First-principles data

tetragonal YAlO3 (No. 140)
functional: mBJ
conduction-band effective mass: 0.74 m0